Compound & Space group & Functional & Result \\
\hline
ScAuGa$_5$ & P4/mmm, #123 & r²SCAN & electron occupation of the 4p subshell per gallium atom 2.1; band center ε_4p − E$_F$ of occupied Ga states -4.18 eV \\
MgSnVCl$_6$ & P$\bar{3}$1c, #163 & r2SCAN+U & electron occupation of the 5s subshell per tin atom 2.0; barycentre of the filled part of the Sn 5s band referenced to the valence band edge E$_v$ -5.50 eV; electron occupation of the 5p subshell per tin atom 1.2; electron occupation of the 3d subshell per vanadium atom 3.6; barycentre of the filled part of the V 3d band referenced to the valence band edge E$_v$ -0.86 eV; electron occupation of the 3p subshell per chlorine atom 5.6 \\
Hf$_3$TiIn$_2$C$_2$ & P3m1, #156 & r²SCAN & electron occupation of the 5p subshell per indium atom 2.3; band center ε_5p − E$_F$ of occupied In states -2.60 eV; electron occupation of the 2p subshell per carbon atom 3.3; band center ε_2p − E$_F$ of occupied C states -3.58 eV \\
MoCr4Ga & F-43m & r²SCAN & electron occupation of the 4d subshell per molybdenum atom 5.3; band center ε_4d − E$_F$ of occupied Mo states -2.59 eV; electron occupation of the 3d subshell per chromium atom 5.2; band center ε_3d − E$_F$ of occupied Cr states -2.34 eV; electron occupation of the 4s subshell per gallium atom 1.0; band center ε_4s − E$_F$ of occupied Ga states -7.96 eV \\